dehydrated a-SiO₂ (strained, exposed Si sites, 1.4 free OH nm⁻²), O atom (in C7H5CoO2; bonded to C; accepting an H bond from O) of reacted CoCp(CO)2 (inserted into a surface Si-O bond), adsorbed at a surface density of 0.69 × 10¹⁴ per cm² by HSE06 ΔSCF on r2SCAN+rVV10 geometries (remark: its lab check passed, but had no case like this; one small patch, and a learned potential made the glass; the surface is metastable, as it has a lower form; other products may be lower) → O 1s XPS binding energy referred to the vacuum level of the surface before adsorption and calibrated to a single measured peak 539.75 eV, ΔBE(O 1s) vs. the substrate peak 1.59 eV
bare a-InGaZnO₄, O atom (in OH; bonded to H, and to Ga and In of the surface) of reacted H2O (split into OH (on Ga and In) and H (on O)), adsorbed at a surface density of 0.86 × 10¹⁴ per cm² by PBEsol ΔSCF on r2SCAN+rVV10 geometries (remark: its lab check passed, but had no case like this; one small patch, and a learned potential made the glass; other products may be lower) → O 1s XPS binding energy referred to the vacuum level of the surface before adsorption and calibrated to a single measured peak 538.33 eV, ΔBE(O 1s) vs. the substrate peak 2.24 eV
hydroxylated m-HfO₂(1̄11) slab with 2.3 singly coordinated and 2.3 bridge-bonded OH groups per nm² of surface, O atom (bonded to H and P; donating an H bond to O; O-P 1.56 Å) of intact adsorbed BuPO3H2, adsorbed at a surface density of 0.76 × 10¹⁴ per cm² by PBEsol ΔSCF on r2SCAN+rVV10 geometries (remark: its lab check passed, but had no case like this; at best metastable, as a reacted form is lower) → O 1s XPS binding energy referred to the vacuum level of the surface before adsorption and calibrated to a single measured peak 537.79 eV, ΔBE(O 1s) vs. the substrate peak 2.44 eV
pristine bixbyite-type In₂O₃(111), O atom (in ClMoO2; bonded to Mo, and to In of the surface; one of 2 alike) of reacted MoO2Cl2 (split into ClMoO2 (on In and O) and Cl (on In)), adsorbed at a surface density of 0.56 × 10¹⁴ per cm² by PBEsol ΔSCF on r2SCAN+rVV10 geometries (remark: its lab check passed, but had no case like this; other products may be lower) → O 1s XPS binding energy referred to the vacuum level of the surface before adsorption and calibrated to a single measured peak 536.51 eV, ΔBE(O 1s) vs. the substrate peak 1.40 eV
β-Si3N4(0001) with 6.0 NH2 and 6.0 NH per nm², O atom (bonded to C and Al; accepting 2 H bonds from N) of intact adsorbed AlMe2(OiPr), coverage 0.67 per nm² by r2SCAN ΔSCF on r2SCAN+rVV10 geometries (remark: its lab check passed, but had no case like this) → O 1s XPS binding energy referred to the vacuum level of the surface before adsorption and calibrated to a single measured peak 534.63 eV
α-Al₂O₃(11̄02) after hydroxylation, with 4.1 OH/nm² in terminal and 4.1 OH/nm² in bridging positions, surface O atom (bonded to 4 Al; 2.3 Å below the surface's top heavy atom; one of 10 alike) by PBEsol ΔSCF on r2SCAN+rVV10 geometries → O 1s BE (vs. E_vac, one-point calibration to experiment) 535.93 eV, ΔBE(O 1s) vs. the substrate peak 0.07 eV
pristine Mo(110), O atom (in ClMoO2; bonded to Mo, and to 3 Mo of the surface; one of 2 alike) of reacted MoO2Cl2 (split into ClMo (on Mo), 2 × O (on Mo) and Cl (on Mo)), adsorbed at a surface density of 0.89 × 10¹⁴ per cm² by RPBE ΔSCF on r2SCAN+rVV10 geometries (remark: its lab check passed, but had no case like this; other products may be lower) → O 1s core-level binding energy (CLBE, Fermi-level reference, aligned to one measured peak) 530.59 eV
clean NiAl(110), O atom (bonded to C, and to Al of the surface; accepting an H bond from O) of intact adsorbed hexafluoroacetylacetone (enol), adsorbed at a surface density of 1.08 × 10¹⁴ per cm² by r2SCAN ΔSCF on r2SCAN+rVV10 geometries (remark: its lab check passed, but had no case like this) → O 1s core-level binding energy (CLBE, Fermi-level reference, aligned to one measured peak) 531.17 eV
amorphous Al₂O₃/amorphous SiO₂ heterostructure, mean line of the regular O atoms inside the amorphous Al2O3 in a stack by HSE06 ΔSCF (remark: one small model of the interface) → EB(O 1s) with respect to the VBM of a-Al₂O₃, calibrated with a single experimental peak 528.57 eV
HfO2 on Si(001), mean line of the regular O atoms inside the amorphous HfO2 in a stack by r2SCAN ΔSCF on HSE06 geometries (remark: one small model of the interface) → EB(O 1s) relative to the Si VBM, calibrated with one experimental line 530.26 eV
monoclinic HfO₂(001) slab confined between the (001) faces of two TaC electrodes, O atom (bonded to 2 Hf at 2.03 to 2.04 Å and 1 Ta at 2.14 Å; 2.1 Å into the monoclinic HfO2(001) from the electrode's outer plane) in a stack by PBEsol ΔSCF on r2SCAN geometries (remark: atoms' shifts narrowly missed their lab check; one small model of the interface; the oxide's binding energies are probably too high) → O 1s core-electron binding energy (CEBE) from the Fermi level, with one-line calibration to experiment 530.90 eV
p(2×2)-O/Ir(111) (0.25 ML, fcc hollow), surface O atom (bonded to Ir, and to Hf of the adsorbate; 0.8 Å above the adsorbate-free surface's top heavy atom) beside reacted HfI4 (split into HfI3 (on Ir and O) and I (on Ir)), adsorbed at a surface density of 0.98 × 10¹⁴ per cm² by RPBE ΔSCF on r2SCAN+rVV10 geometries (remark: its lab check passed, but had no case like this; other products may be lower) → O 1s core-level binding energy (CLBE, Fermi-level reference, aligned to one measured peak) 529.08 eV
hydroxylated monoclinic ZrO2(-111), with 4.5 bridging OH per nm², surface O atom (bonded to Zr, and to Zr of the adsorbate; accepting an H bond from O; 0.3 Å above the adsorbate-free surface's top heavy atom) beside the adsorbed product of the step O-Zr(C5H5)(NMe2)2* + H2O → O-Zr(C5H5)(NMe2)(OH)* + HNMe2 (earlier: ZrCp(NMe2)3 binds at O-H and loses NMe2 as HNMe2), coverage 0.75 per nm² by PBEsol ΔSCF on r2SCAN+rVV10 geometries (remark: its lab check passed, but had no case like this; the product may have lower forms) → O 1s XPS binding energy referred to the vacuum level of the surface before adsorption and calibrated to a single measured peak 534.49 eV, ΔBE(O 1s) vs. the substrate peak -0.34 eV
hydroxylated (111)-oriented MgO slab with 13.1 bridged OH groups per nm², surface O atom (bonded to 3 Mg, and to Mo of the adsorbate; level with the adsorbate-free surface's top heavy atom) beside the adsorbed product of the step O-H* + MoO2Cl2 → O-MoO2Cl* + HCl, adsorbed at a surface density of 1.09 × 10¹⁴ per cm² by PBEsol ΔSCF on r2SCAN+rVV10 geometries (remark: its lab check passed, but had no case like this; the product may have lower forms) → O 1s XPS binding energy referred to the vacuum level of the surface before adsorption and calibrated to a single measured peak 533.32 eV, ΔBE(O 1s) vs. the substrate peak 0.96 eV
gaseous 2,2,2-trifluoroethanol (CF3CH2OH), O atom (bonded to H and C), molecule in vacuo by HSE06 ΔSCF on r2SCAN+rVV10 geometries → O 1s BE (vs. E_vac, one-point calibration to experiment) 539.89 eV, O 1s chemical shift referenced to the oxygen atom bonded to 2 H in the free H₂O molecule -0.01 eV
hydroxyl-covered wurtzite-type ZnO(0001) bearing 5.6 bridge-bonded OH groups per square nanometer, O atom (in C2H6GaO; bonded to H and Ga, and to Zn of the surface) of the adsorbed product of the step O-GaEt2* + H2O → O-GaEt(OH)* + C2H6 (earlier: GaEt3 binds at O-H and loses Et as C2H6), adsorbed at a surface density of 0.92 × 10¹⁴ per cm² by r2SCAN ΔSCF on r2SCAN+rVV10 geometries (remark: its lab check passed, but had no case like this; the slab has an unscreened polarization field; the slab's own field lowers the top's lines by roughly 0.2 eV against the substrate's; the product may have lower forms) → O 1s XPS binding energy referred to the vacuum level of the surface before adsorption and calibrated to a single measured peak 534.99 eV, ΔBE(O 1s) vs. the substrate peak 1.71 eV, initial-state component of the O 1s binding energy shift with respect to the substrate line 0.52 eV